Simulation summary

## VSn3S8, sheet, +3% biaxial strain in its plane
RPBE results
remark: doubtful: the cells may be in different spin or electronic states, so their differences needn't come from the stated change
density of electronic states g(E) within roughly 0.2 eV on either side of the Fermi level: 0.343 states/eV per atom
spin polarisation of the electronic states near the Fermi level: 95.85 %
maximum spin magnetic moment on a single atom: 0.881 μB

## As2Sb2SeSTe4 (Imm2)
PBE results
remark: doubtful
density of electronic states g(E) within roughly 0.2 eV on either side of the Fermi level: 0.635 states/eV per atom

## CoRuAl2 (P4/mmm), +3% uniaxial strain along [001], other dimensions held
WC results
density of electronic states g(E) within roughly 0.2 eV on either side of the Fermi level: 0.545 states/eV per atom
Fermi-surface average of v$_{F}$: 4.017 10⁵ m/s

## WGe (P$\bar{6}$m2)
r2SCAN results
density of electronic states g(E) within roughly 0.2 eV on either side of the Fermi level: 0.271 states/eV per atom
Fermi-surface average of v$_{F}$: 5.136 10⁵ m/s
shear modulus (VRH average): 112.0 GPa
isotropic Young's modulus in the Voigt–Reuss–Hill (VRH) scheme: 285.6 GPa
stiffness matrix element C11: 284.2 GPa
stiffness matrix element C12: 125.1 GPa